Simulation summary

Pt$_{3}$NiGe$_{2}$Si$_{2}$ (Pm, no. 6); LDA (VWN); density of states within about 0.2 eV of the Fermi level: 0.273 states/eV per atom
AuBiS$_{2}$ (P3m1, no. 156); r2SCAN; density of states within about 0.2 eV of the Fermi level: 0.245 states/eV per atom; mean Fermi velocity: 5.253 10⁵ m/s
Hf$_{2}$Ge (I4/mcm, no. 140), -1.5% biaxial strain parallel to (100); r2SCAN; density of states within about 0.2 eV of the Fermi level: 0.304 states/eV per atom; mean in-plane stress, positive in tension: -4.884 GPa
AgS (F-43m), on the lattice of AgSe; PBE; density of states within about 0.2 eV of the Fermi level: 1.155 states/eV per atom; mean Fermi velocity: 3.825 10⁵ m/s
Nb4V2C3 (C2/m); LAK; density of states within about 0.2 eV of the Fermi level: 0.362 states/eV per atom
alpha-molybdenum disilicide (I4/mmm, no. 139), -1.5% biaxial strain parallel to (110); PBEsol+SOC; density of states within about 0.2 eV of the Fermi level: 0.084 states/eV per atom
Ga$_{3}$As$_{2}$Sb (P3m1, no. 156), same cell size and shape as In$_{3}$As$_{2}$Sb; rSCAN; density of states within about 0.2 eV of the Fermi level: 0.044 states/eV per atom
TiN (titanium nitride) (Fm$\bar{3}$m, no. 225), same cell size and shape as HfN; r2SCAN; density of states within about 0.2 eV of the Fermi level: 0.556 states/eV per atom; mean Fermi velocity: 5.720 10⁵ m/s
HfZr$_{2}$Ti$_{2}$N$_{5}$ (R3m, no. 160), +1.6% biaxial strain parallel to (0001); PBEsol; density of states within about 0.2 eV of the Fermi level: 0.360 states/eV per atom; energy relative to the unstrained cell: 8.132 meV/atom; mean in-plane stress, positive in tension: 7.394 GPa
CdSbSnI (Pmmn, no. 59), same cell size and shape as CdSbSnBr; RPBE; density of states within about 0.2 eV of the Fermi level: 0.379 states/eV per atom
AlW (Cmmm); LDA; density of states within about 0.2 eV of the Fermi level: 0.456 states/eV per atom; mean Fermi velocity: 7.488 10⁵ m/s
NiTe$_{2}$ (nickel ditelluride) (P6$_{3}$/mmc, no. 194); revTPSS; density of states within about 0.2 eV of the Fermi level: 0.499 states/eV per atom
ordered NiGe$_{0.5}$Si$_{0.5}$ (P2$_{1}$, no. 4), -2% biaxial strain parallel to (001); PBEsol; density of states within about 0.2 eV of the Fermi level: 0.373 states/eV per atom; energy relative to the unstrained cell: 4.288 meV/atom; mean in-plane stress, positive in tension: -2.752 GPa
Mn$_{3}$Ni$_{3}$Ge$_{2}$ (Amm2, no. 38); vdW-DF-cx; density of states within about 0.2 eV of the Fermi level: 1.000 states/eV per atom; spin polarisation near the Fermi level: -9.20 %; largest spin moment on one atom: 2.124 μB
Li$_{2}$AgBi (F$\bar{4}$3m, no. 216), uniaxial [001] strain of +1.5%, laterally clamped; r2SCAN; density of states within about 0.2 eV of the Fermi level: 0.022 states/eV per atom; energy relative to the unstrained cell: 0.445 meV/atom; uniaxial stress, positive in tension: 0.723 GPa
Re3B (Cmcm), at 3 GPa; PBEsol; density of states within about 0.2 eV of the Fermi level: 0.551 states/eV per atom